First-principles data

r²SCAN+rVV10 predicts that CsAsBr4 in C2/m has an E_f of -1.03 eV atom⁻¹.
r²SCAN predicts that the (321) surface plane of Nb-Ir-Ga compound Nb6IrGa in Pm-3 has an E_vac − EF of 3.88 eV.
HSE06 gives cuspidine-type Gd4Ga2O9 a computed bandgap of 5.23 eV.
r²SCAN gives the (010) surface plane of hafnium tantalum silicide HfTa2Si6 in C222 a specific surface energy of 2.19 J/m2.
r²SCAN gives a neutral O vacancy defect in alpha-Ti3O5 a total magnetic moment difference (cell with one vacancy minus perfect cell) of 0.00 μ_B.
RPBE gives Zr3GeN(130) in Cmcm a ΔE_ads(CO) at the RPBE level of -2.075 eV.
r²SCAN predicts that Ba8Ta7MoO16N8 in P4mm has a ρ of 8.25 g/cm³, an E_compound − E_competing phases of 51 meV atom⁻¹ and a cohesive energy per atom of 6.58 eV atom⁻¹.
r²SCAN predicts that ZrTiC in R3m has an average volume per atom of 15.2 Å³/atom.
r²SCAN gives the Co-Al compound Co2Al9 in P21/c a magnetic moment per atom of 0.00 Bohr magnetons per atom.
r²SCAN gives the Ca-Cu-Sn compound CaCu4Sn2 in I4/mcm a magnetic moment per atom of 0.00 Bohr magnetons per atom.
r²SCAN gives a neutral N vacancy defect in yttrium titanium nitride Y4TiN5 in I4 a total magnetic moment difference (cell with one vacancy minus perfect cell) of 0.00 μ_B.
r²SCAN+rVV10 gives the thallium neodymium telluride TlNd4Te3 in I4/mmm a shear modulus μ of 33 GPa and a tensile modulus of 83 GPa.
r²SCAN+U gives the scandium vanadium oxide Sc3VO6 in Ia-3 a ρ of 4.06 g/cm³ and an E_compound − E_competing phases of 14 meV atom⁻¹.
r²SCAN gives the scandium cobalt boride Sc3Co7B2 in P63/mmc a shear modulus μ of 42 GPa and a tensile modulus of 115 GPa.
r²SCAN+rVV10 predicts that the (0001) surface plane of tantalum telluride Ta2Te in P-3m1 has a specific surface energy of 0.20 J/m2.
r²SCAN gives T2-phase Ta5GeB2(110) a specific surface energy of 3.14 J/m2.